wurtzite zinc monoxide [#186], Be_{Zn} defect, neutral charge state, defect density 1×10²⁰ cm⁻³ by HSE06 (partly with r2SCAN force constants) + T-matrix and Boltzmann transport (remark: the same calculation in r2SCAN missed its lab check; the longest shear waves are probably too slow) → mean defect scattering rate of 0.5 THz phonons 0.033 ns⁻¹, mean defect scattering rate of 1 THz phonons 0.39 ns⁻¹
IGZO [#160], Ca_{In} defect, ordered host, 1×10²⁰ defects per cm³ in charge state -1, excluding free-carrier scattering by PBEsol (partly with r2SCAN force constants) + T-matrix and Boltzmann transport (remark: the same calculation in r2SCAN missed its lab check on dopants that give free carriers; the defect's scattering is probably a little low; the real, disordered material conducts heat much less well) → mean defect scattering rate of 0.5 THz phonons 0.013 ns⁻¹, mean defect scattering rate of 1 THz phonons 0.19 ns⁻¹, mean defect scattering rate of 1.5 THz phonons 0.89 ns⁻¹, mean defect scattering rate of 2 THz phonons 2.2 ns⁻¹, mean defect scattering rate of 3 THz phonons 23 ns⁻¹, mean defect scattering rate of 4 THz phonons 26 ns⁻¹